Calculations on Al(N(CH3)2)F2 on the Al-terminated RuAl(100) surface with optB88-vdW//rev-vdW-DF2 (remark: the same calculation in rev-vdW-DF2 missed its lab check) yield an adsorption energy E_ads (negative = bound) of -3.04 eV and an E_form (ref. Al(s), CH4(g), NH3(g), HF(g), H2(g)) of -4.37 eV. With RPBE//rev-vdW-DF2, we obtain for the reaction Al(N(CH3)2)3* → Al(N(CH3)2)2* + N(CH3)2* on Al/Rh-terminated RhAl(110) precovered with 12.4 F per nm² (1.77 nm² cell) (remark: the surface itself rearranges; the layer rearranges into a higher form than its reference, and a lower one may exist; an adsorbed state may be short-lived; the layer has a lower arrangement that the search missed; the layer rearranges into a lower form than its reference; may include a further rebuilding of the surface) an ETS − EIS, with the adsorbed reactant as initial state of 0.21 eV. Calculations on the etch step Cl2(g) → Cl (held as an anion, near the surface but with no covalent bond to it) + Cl (on the site's own Si and its neighbour Ge), with the surface's Si-Ge (the named bond) parted (the first reaction of Cl2 near the Si-Ge dimer bond of (*Ge)2(*GeCl)SiCl; Ge in place of three of the site's Si neighbours) on Si(100)-(2×1) surface with every surface dimer terminated by one Cl per atom (lateral cell area of 1.18 nm²) with HSE06-D3(BJ)//r2SCAN+rVV10 with a ωB97M-V cluster correction (remark: not checked against measurements) yield a ΔE_ads before reaction (negative if bound) of -0.18 eV and a product energy with respect to the separated reactants of 0.31 eV. With PBEsol, we obtain for Cl at the Cu(111)/N-terminated wurtzite AlN(000-1) coincidence interface (area per solute 0.72 nm², supercell with 13:9 surface cells, rotation angle 13.9°, in-plane strains in AlN of -2.2% and -2.2%) (remark: the same calculation in r2SCAN missed its lab check; an idealized interface, with no sites tried inside the AlN; the fracture surfaces are metastable; the conductor would break within itself first; includes a transfer of charge that parted faces wouldn't have) a ΔW_sep per solute atom (Rice-Wang), solute on the AlN fracture surface, negative for embrittlement of -1.76 eV. With LAK on r2SCAN+rVV10 geometries, we obtain for 2H-WSe2 (P63/mmc) substitutionally doped with niobium to 5.0×10²⁰ cm⁻³ (3.12% of the tungsten sites) (bulk layered host at its undoped r2SCAN+rVV10 lattice constants, regularly spaced neutral dopants, without spin-orbit effects) (remark: the same calculation in HSE06 missed its lab check; the sampled k-points may miss some valleys) a hole effective mass from the plasma frequency (undoped host in jellium, same p) of 0.838 m₀ and an unscreened plasmon energy of the undoped host at matched hole density in a homogeneous neutralizing background of 0.910 eV. Calculations on Cl atom loss from gaseous Mo(O)HCl to form Mo(O)H with CCSD(T)//ωB97X-D3(BJ) (remark: not checked against measurements; some of this molecule's thresholds have a large triples correction) yield a D_0 of 4.68 eV. With r2SCAN+rVV10, we obtain for wurtzite-structure GaN with 33.3% of its cation sites occupied by In (biaxially strained (+3%) (0001) film, single Ga32In16N48 SQS, coherent polarization reversal through the layered hexagonal phase) a mean anion travel with respect to the cation sublattice of 1.193 Å and a path-averaged Z* per anion of -3.08 e. Calculations on an O atom (bonded to Ru, and to N of the surface) of intact adsorbed RuO4 on amorphous Si3N4 surface with 4.3 NH2 and 4.3 NH groups per nm² (θ = 0.86 nm⁻²) with PBEsol ΔSCF on r2SCAN+rVV10 geometries (remark: its lab check passed, but had no case like this; one small patch, and a learned potential made the glass; the surface is metastable, as it has a lower form; a bond of the surface opens; less sure, as electrons probably drifted into a level that the hole pulls down) yield an O 1s core-electron binding energy (CEBE) from the adsorbate-free substrate's vacuum level on a scale anchored to one measured line of 536.27 eV. With ωB97X-D3(BJ), we obtain for gaseous Ge(OEt)⁻ (triplet, anion of: ethoxogermanium) a net Hirshfeld charge on the Ge atom of -0.53 e, a Hirshfeld fragment charge of the ethoxido ligand of -0.47 e, a Hirshfeld spin population ρ_spin(Ge) of 1.78 and a Hirshfeld spin on the OEt group of 0.22. With r2SCAN+rVV10//rev-vdW-DF2, we obtain for the dissociation of adsorbed MoI3 into adsorbed MoI2 and I on Mo/Si-terminated tetragonal MoSi2(110) (remark: the same calculation in rev-vdW-DF2 missed its lab check; the saddle has no imaginary mode on a rigid slab) an ETS − EIS, with the adsorbed reactant as initial state of 0.56 eV. With detailed balance with unit sticking on RPBE//rev-vdW-DF2, we obtain for AlH(N(CH3)2)2 adsorbed on Al/Ni-terminated NiAl(110) (remark: the same calculation in rev-vdW-DF2 missed its lab check on binding energies) a log₁₀ of the desorption rate coefficient in s⁻¹ at 200 °C of 7.9, a log₁₀ of the desorption rate coefficient in s⁻¹ at 300 °C of 9.9 and a log₁₀ of the desorption rate coefficient in s⁻¹ at 400 °C of 11.3. Calculations on CoCp2 adsorbed on amorphous InGaZnO4 with 6.9 OH per nm² (coverage 0.86 per nm², intact) with r2SCAN+rVV10 (remark: the gap nearly closes, so it's sensitive to the cell and method; one small patch, and a learned potential made the glass; the surface is metastable, as it has a lower form) yield a Bader charge on the adsorbate (net, positive for electron loss) of 0.27 e, an adsorption-induced change in vacuum level, ΔE_vac of -1.04 eV and an unsigned net spin moment of the adsorbate by Hirshfeld population analysis of 0.69 μ_B. Calculations on a (0001) slab in vacuum with 3 cation layers cleaved from bulk wurtzite ZnO (space group P6_3mc) (2×2 slab, F⁻ on the positive side and H⁺ on the negative side, each at a coverage of 2 per 36 Å²) with HSE06 on r2SCAN+rVV10 geometries (remark: not checked against measurements; sensitive to the arrangement of H) yield an E_vac(P+ face) − E_vac(P− face) of 1.72 eV. Calculations on an added hydrogen atom in amorphous Mo2C (single supercell, highest TS on the easiest percolation path, d(Mo) = 1.74, 1.77, 1.77 Å) with r²SCAN (remark: a learned potential made the glass) yield a Bader charge on H of -0.48 e, an approximate partial volume of H of 2.9 Å^3 and a largest single-atom displacement in the host matrix (species: Mo) of 0.15 Å. Calculations on AlI2/Cu(111) with rev-vdW-DF2 yield a smallest bond length between Al of the adsorbate and Cu of the surface of 2.44 Å, a smallest bond length between I of the adsorbate and Cu of the surface of 2.75 Å and a d_max(Al-I) within the adsorbate of 2.89 Å. Calculations on an O atom (in C4H10O3P; bonded to H and P; donating an H bond to O) of reacted BuPO3H2 (split into C4H10O3P (on Hf) and H (on O)) on hydroxylated monoclinic HfO2(-111), with 2.3 terminal OH and 2.3 bridging OH per nm² (coverage 0.76 per nm²) with r2SCAN ΔSCF on r2SCAN+rVV10 geometries (remark: not checked against measurements; other products may be lower) yield a core-level O 1s binding-energy shift (relative to O bonded to H and P in gaseous BuPO3H2) of -1.68 eV, an initial-state part of the O 1s shift (relative to O bonded to H and P in gaseous BuPO3H2) of -0.19 eV and a final-state (screening) part of the O 1s shift (relative to O bonded to H and P in gaseous BuPO3H2) of -1.49 eV. With TASK on r2SCAN geometries, we obtain for the coherent twin boundary with (111) as the twin plane in BAs (boron arsenide) (F-43m, cubic) (rotational twin, εxx = εyy = +2% (x, y in the twin plane), one twin every 36 Å) (remark: not checked against measurements; a shift away from the gap comes only from the repetition) a calculated band gap reduction of -0.037 eV, a ΔE_VBM (E_VBM minus that of the perfect crystal) of -0.010 eV and a ΔEc relative to the perfect crystal (positive = higher in energy) of 0.027 eV. Calculations on a C atom (in C2F4; bonded to 2 F and C, and to Si of the surface) of reacted C2F4 (turned into C2HF4O (with OH from the slab, on Si)) on α-cristobalite SiO2(101) with 4.9 single silanols per nm² (coverage 0.61 per nm²) with PBEsol ΔSCF on r2SCAN+rVV10 geometries (remark: not checked against measurements; other products may be lower) yield a C 1s binding energy minus that of C bonded to 2 F and C in gaseous C2F4 of -1.52 eV. With rev-vdW-DF2, we obtain for BOC(CH3)(CHC(CH3)(O))* → acac* + B* on the Co(0001) surface (acac: acetylacetonate) (remark: not checked against measurements) a reaction energy with each species adsorbed separately of 0.76 eV. Calculations on gaseous ReF3 (name: rhenium trifluoride) with ωB97M-V//ωB97X-D3(BJ) (remark: not checked against measurements) yield an IP_vert of 9.12 eV, a first adiabatic ionization energy of 9.02 eV, a vertical first electron affinity of 0.89 eV, an adiabatic electron affinity of 1.89 eV and an anion vertical detachment energy of 2.32 eV. With RPBE//rev-vdW-DF2, we obtain for CH3OH* dissociation into CH3* and OH* on Rh(111) with 9.9 preadsorbed CO per nm² (simulation cell of 1.01 nm² in the surface plane) (remark: not checked against measurements) a reaction energy with each species adsorbed separately of 1.02 eV. With harmonic transition-state theory on rev-vdW-DF2, we obtain for the bond-breaking step that turns adsorbed CH3CH2CH2C into adsorbed CH3CH2CHC plus hydrogen adatom on N/Ti-terminated TiN(100) (remark: this method missed its lab check on barriers) a log10 k_fwd (s⁻¹) at 200 °C of 3.8, a log10 k_fwd (s⁻¹) at 300 °C of 5.4, a log10 k_fwd (s⁻¹) at 400 °C of 6.5 and a log10 of the site-normalized backward rate constant in s⁻¹ at unit coverages, 300 °C of 8.6. With HSE06, we obtain for an O vacancy holding one H (charge 0; as H on metal; the missing O was bonded to 1 Ga and 3 Zn; nearest metals Zn at 2.0 Å, Zn at 2.0 Å, Ga at 2.0 Å, Zn at 2.1 Å and Zn at 3.6 Å) in amorphous Ga-Zn-O with Ga:Zn = 1:1 (remark: not checked against measurements; a learned potential made the glass) a ΔE vs. the mean of the q+1 and q−1 charge states (state q never stable if ΔE > 0) of 1.22 eV. Calculations on the reaction MoCl* → Mo* + Cl* on Mo(111) with r2SCAN+rVV10//rev-vdW-DF2 (remark: this method puts whole depositions too far uphill) yield a reaction energy with each species adsorbed separately of 0.15 eV. Calculations on a surface Co atom (bonded to 7 Si, and to S of the adsorbate; 0.3 Å below the adsorbate-free surface's top heavy atom) beside intact adsorbed MeSH on uncovered (111) face of CoSi2 with a terminal silicon–cobalt–silicon trilayer (θ = 0.91 nm⁻²) with r2SCAN+rVV10 yield a minimum Co–Si bond length of 2.29 Å, a longest Co–Si bond length of 2.53 Å and a Co–S bond length to the adsorbate of 2.24 Å. Calculations on an ordinary bond between two C atoms close to where SiO2 meets the polar faces of 4H-SiC (interface model 4) (1.1 Å into the 4H-SiC from interface 1, the Si face, (0001), of 4H-SiC against SiO2, at a site bonded to 1 C + 3 Si) with TASK (remark: one site in one model; one charge is only metastable; the same calculation in HSE06 missed its lab check) yield a 0/-1 CTL referenced to the 4H-SiC VBM of 3.89 eV, a 0/-2 CTL referenced to the 4H-SiC VBM of 3.61 eV and a -1/-2 CTL referenced to the 4H-SiC VBM of 3.33 eV. Calculations on S substituting for Sc at the Σ3 (112)[1-10] symmetric tilt grain boundary in L12 Al3Sc (substituting on the most compressed Sc site, one solute atom per 1.64 nm²) with r²SCAN (remark: not checked against measurements; the solute relaxes over 1 Å off that site) yield an E_seg relative to a substitutional site in bulk Al3Sc (negative if bound) of -1.21 eV. With RPBE//rev-vdW-DF2, we obtain for H abstraction from adsorbed AlH2(N(CH3)3), giving AlH(N(CH3)3)* + H*, on Ir(111) (remark: this method puts whole depositions too far uphill; a bond is so stretched that an adsorbate may be little more than its pieces) a reaction energy with each species adsorbed separately of -0.04 eV. With optB88-vdW//rev-vdW-DF2, we obtain for the bond-breaking step that turns adsorbed PF3 into adsorbed PF2 plus fluorine adatom on Co/Si-terminated CoSi(100) (remark: not checked against measurements) a reaction energy with each species adsorbed separately of 0.25 eV. With PBE0-D3(BJ)//ωB97X-D3(BJ), we obtain for the gas-phase dissociative electron attachment e⁻ + Rh(Me-amd)(CO)2 → Rh(CO)2⁻ + Me-amd (Me-amd: N,N'-dimethylacetamidinato) (remark: not checked against measurements) an Eth (thermochemical, 0 K) of 1.72 eV. With r2SCAN+rVV10, we obtain for the reaction Si-H + HBr → Si-Br + H2 of one molecule with one Si-H bond in amorphous SiCN:H dielectric whose H atomic fraction is 39% (represented by Si36N22C28H54) (at one 1.49 Å bond picked for a low product, with the attacked Si bonded to 1 H and 3 N, and the leaving H to 1 Si, in the product) (remark: the glass is a bond-switching model) a d(Si–Br) between the attacked atom and the Br from the molecule of 2.30 Å. With ωB97M-V//ωB97X-D3(BJ), we obtain for the gas-phase dissociation SnF(dmamp) → SnF + dmamp (dmamp: 1-dimethylamino-2-methyl-2-propoxo) (remark: not checked against measurements) a D_0 of 4.33 eV.